Calculated properties

The (001) surface of Rh2Zn (space group I4/mmm) (21.9 Å film) was studied in LDA+SOC, where its calculated band-gap energy equals 0.00 eV.
Within DFT-HSE06, the (11-20) surface of Y4PtZn2Al (space group R-3m) (5.0 Å film) is found to have a WF of 3.18 eV.
Within DFT-PBEsol, Mg2S5Te (space group #15) is found to have a DOS within ~0.4 eV of E_F of 0.163 states/eV per atom.
Within HISS, the intermetallic ScZr2Au6 (010) surface (space group #12) (23.0 Å film) is found to have a calculated band-gap energy of 0.00 eV.
The (110) surface of GaAlAsSb (space group Pmc21) (14.4 Å film) was studied in BEEF-vdW, where its calculated smallest valence-to-conduction band gap at the same k-point equals 0.890 eV.
A V_La (q = 0) center (next to 1 Ni and 6 Pt) in intermetallic La4Pt3Ni (space group #25) (32-atom cell, from the pure elements) was studied in r²SCAN+rVV10 (remark: doubtful), where its formation energy E_f equals 3.28 eV.
Within DFT-r2SCAN, the (100) surface of Ba2IrO4 (space group I4/mmm) (4.0 Å film) is found to have a surface energy per unit area of 0.86 J/m².
Within MS0, Re substituting for Cd in stannite Cu2CdSiTe4 (space group I-42m) (1 in 4) (remark: doubtful: the moment doesn't fit the electron count, so bands are partly filled on this k-mesh) is found to have a M_tot per cell of 1.815 μB and a largest atomic spin magnetic moment of 1.110 μB.
the rhombohedral IKO3 (11-20) surface (space group #160) (6.2 Å film) was studied in MACE-MPA-0 (machine-learned potential), where its surface energy per unit area equals 0.18 J/m².
Within DFT-r2SCAN, the (0001) surface of Pd2Se3 (space group R-3c) (5.5 Å film) is found to have a DOS within ~0.4 eV of E_F of 0.904 states/eV per atom.
Within DFT-PBEsol, BaAu2BiSb (space group P4/nmm) is found to have a calculated band-gap energy of 0.00 eV.
Within DFT-HSE06, the cerium yttrium rhodium phosphide CeYRh2P2 (space group #7) is found to have a volume per atom of 18.4 Å³/atom.
Within rVV10, a S_Te center (next to 3 As) in As2Sn2Te5 (space group #164) (1 in 20) is found to have a substitution energy of -0.18 eV.
A N_C center in nickel gold carbide Ni3AuC (space group #221) (1 in 7) was studied in DFT-r2SCAN, where its DOS within ~0.4 eV of E_F equals 0.839 states/eV per atom, its DOS spin polarization near E_F equals -22.15 %, its M_tot per cell equals 6.646 μB and its largest atomic spin magnetic moment equals 0.331 μB.
The (100) surface of SrCoSi (space group P4/nmm) (7.7 Å film) was studied in DFT-r2SCAN, where its surface energy per unit area equals 1.20 J/m².
A H_i (q = 0) center in intermetallic Au5In3 (space group #63) (32-atom cell) was studied in DFT-r2SCAN, where its DOS within ~0.4 eV of E_F equals 0.305 states/eV per atom.
Within DFT-r2SCAN, vanadium substituting for Ti in tistarite (titanium sesquioxide) (1 in 16) is found to have a cell length a of 5.079 Å, a unit cell dimension c of 13.84 Å, an average distance from the dopant site to its 6 nearest neighbors of 2.064 Å and a relative change in mean atomic volume of -0.134 %.
Within DFT-PBEsol, a (10-10)-oriented slab of intermetallic Hf6ZnSn2 (about 13 Å thick (on the ordered crystal's own axes), with Sb for the outermost Sn) is found to have a DOS within ~0.2 eV of E_F of 0.943 states/eV per atom.
Within DFT-r2SCAN, the intermetallic Fe6CoPt2Ni (110) surface (space group #99) (7.7 Å film) is found to have a mean nearest-neighbor separation of 2.468 Å, a height difference between the highest and lowest nuclei in the film of 6.234 Å and a shortest interatomic distance of 2.326 Å.
Within DFT-r2SCAN, the intermetallic TaPt2 (001) surface (space group #63) (4.7 Å film) is found to have a calculated band-gap energy of 0.00 eV.
the manganese cobalt germanide MnCo4Ge6 (space group #121) was studied in DFT (LDA), where its magnetization M equals 0.40 μ_B/atom.
Within optPBE-vdW, an In_Ca center in Ca2CoO6Te (space group #14) (1 in 8) (remark: doubtful: it includes the strain energy of another functional's geometry) is found to have a substitution energy of 4.58 eV.
The (100) surface of SrTe2 (space group I4/mcm) (3.5 Å film) was studied in DFT-HSE06, where its calculated smallest valence-to-conduction band gap at the same k-point equals 1.584 eV.
Within DFT-PBEsol, Hg substituting for Au in Au2Ag7Sn3 (space group Amm2) (1 in 6) is found to have a cell length a of 9.425 Å, an average distance from the dopant site to its 12 nearest neighbors of 3.062 Å and a relative change in mean atomic volume of 1.074 %.
Within DFT-HSE06, a Ge_In center in a sheet of InS (indium monosulfide) (1 in 18) (remark: doubtful) is found to have a M_tot per cell of 1 μB.
Within HSEsol, the intermetallic Ti2Ni2Al (100) surface (space group #127) (10.1 Å film) is found to have a DOS within ~0.2 eV of E_F of 0.606 states/eV per atom.
Within MS-PBEl, Al2Ga2NP3 (space group #1) is found to have a calculated largest spacing between adjacent energy levels near the Fermi level of 0.657 eV and a calculated gap between the highest occupied and lowest unoccupied levels of 0.657 eV.
intermetallic Hf6MnZn5 (space group #71) was studied in DFT-r2SCAN, where its volume per atom equals 17.3 Å³/atom.
Within DFT-r2SCAN, the lithium barium tantalum nitride Li3Ba2TaN4 (space group #15) is found to have an effective mass of electrons of 0.96 m0.
Within DFT-PBEsol, the (010) surface of orthorhombic CoSe2 (space group Pnnm) (8.6 Å film) is found to have a DOS within ~0.2 eV of E_F of 0.663 states/eV per atom.
Within PET-OMat-S (machine-learned potential), the intermetallic TaIr (101) surface (space group #141) (10.6 Å film) is found to have a surface energy per unit area of 2.77 J/m².
Within HISS, the (100) surface of Sn4GeSe5 (space group I4) (13.9 Å film) (remark: doubtful: it includes the strain energy of another functional's geometry) is found to have a surface energy per unit area of 0.16 J/m².